Calculated properties

G0W0@ωB97X-D3(BJ)//ωB97X-D3(BJ) gives gaseous Sb(SiMe3)2 (name: bis(trimethylsilyl)antimony) (remark: not checked against measurements) a binding energy of occupied level 7 (counted from the highest, with levels of like energy grouped) of 11.1 eV, a binding energy of occupied level 8 (counted from the highest, with levels of like energy grouped) of 13.6 eV, a binding energy of occupied level 9 (counted from the highest, with levels of like energy grouped) of 13.8 eV, a binding energy of occupied level 10 (counted from the highest, with levels of like energy grouped) of 14.0 eV, a binding energy of occupied level 11 (counted from the highest, with levels of like energy grouped) of 14.3 eV and a binding energy of occupied level 12 (counted from the highest, with levels of like energy grouped) of 14.6 eV.
G0W0@ωB97X-D3(BJ)//ωB97X-D3(BJ) predicts that gaseous MoO2(NMe2) (name: (dimethylamido)dioxomolybdenum) (remark: not checked against measurements) has a binding energy of occupied level 7 (counted from the highest, with levels of like energy grouped) of 13.1 eV, a binding energy of occupied level 8 (counted from the highest, with levels of like energy grouped) of 13.2 eV, a binding energy of occupied level 9 (counted from the highest, with levels of like energy grouped) of 14.1 eV, a binding energy of occupied level 10 (counted from the highest, with levels of like energy grouped) of 14.2 eV, a binding energy of occupied level 11 (counted from the highest, with levels of like energy grouped) of 14.9 eV and a binding energy of occupied level 12 (counted from the highest, with levels of like energy grouped) of 16.3 eV.
G0W0@ωB97X-D3(BJ)//ωB97X-D3(BJ) gives gaseous NO3 (name: the neutral radical of the nitrato ligand) (remark: not checked against measurements) a binding energy of occupied level 7 (counted from the highest, with levels of like energy grouped) of 20.1 eV, a binding energy of occupied level 8 (counted from the highest, with levels of like energy grouped) of 20.6 eV, a binding energy of occupied level 9 (counted from the highest, with levels of like energy grouped) of 21.8 eV, a binding energy of occupied level 10 (counted from the highest, with levels of like energy grouped) of 22.4 eV, a binding energy of occupied level 11 (counted from the highest, with levels of like energy grouped) of 33.0 eV and a binding energy of occupied level 12 (counted from the highest, with levels of like energy grouped) of 33.9 eV.
G0W0@ωB97X-D3(BJ)//ωB97X-D3(BJ) gives gaseous Mo(NtBu)(NH2)2 (name: diamido(tert-butylimido)molybdenum) (remark: not checked against measurements; a ground state's spin is unsure) a binding energy of occupied level 7 (counted from the highest, with levels of like energy grouped) of 12.5 eV, a binding energy of occupied level 8 (counted from the highest, with levels of like energy grouped) of 13.1 eV, a binding energy of occupied level 9 (counted from the highest, with levels of like energy grouped) of 13.1 eV, a binding energy of occupied level 10 (counted from the highest, with levels of like energy grouped) of 13.9 eV, a binding energy of occupied level 11 (counted from the highest, with levels of like energy grouped) of 14.0 eV and a binding energy of occupied level 12 (counted from the highest, with levels of like energy grouped) of 15.2 eV.